* tetragonal KCuCl$_2$F (space group I4/mcm): r2SCAN atomic volume 20 Å3/atom
* RaTiO3 (space group Cmc21): r2SCAN density ρ 5.49 g/cm³, E$_{hull}$ (compound itself excluded from the hull) 44 meV/atom, cohesive energy of the solid 6.19 eV per atom
* orthorhombic potassium nickel phosphate (space group Pna2$_1$): r2SCAN+U E$_{form}$ -2.2 eV per atom
* rhombohedral CsScS$_2$ (space group R$\bar{3}$m): PBE atomic volume 26 Å3/atom
* LiCrMo2O8 (space group C2/m): r2SCAN+U atomic volume 13 Å3/atom
* monoclinic AgFe$_2$Cl$_8$ (space group C2/m): r2SCAN+U E$_{form}$ -0.9 eV per atom
* orthorhombic mercury selenide (space group Pnma): PBE magnetization M 0.0 Bohr magnetons per atom
* NaPbIF2 (space group I4mm): HSE06+D3 magnetization M 0.0 Bohr magnetons per atom
* YHf2NbO8 (space group C2): r2SCAN E$_{form}$ -3.6 eV per atom
* Mn3Co3B2 (space group Amm2): r2SCAN magnetization M 1.7 Bohr magnetons per atom
* PrMg5Bi4 (space group P-3m1): r2SCAN E$_{form}$ -0.5 eV per atom
* Cs₂ScAlS₄ (space group C2): r2SCAN+rVV10 atomic volume 32 Å3/atom